{"compound": "triclinic In2P2S2Te5Se", "space_group": "No. 1", "method": "DFT (PBEsol)", "remark": "doubtful", "static dielectric constant": 19.5}
{"compound": "triclinic InGaTeS5", "space_group": "No. 1", "method": "DFT (PBEsol)", "remark": "doubtful: it relaxed to a cell whose proportions differ from the given one's by over 8%", "static dielectric constant": 15.5}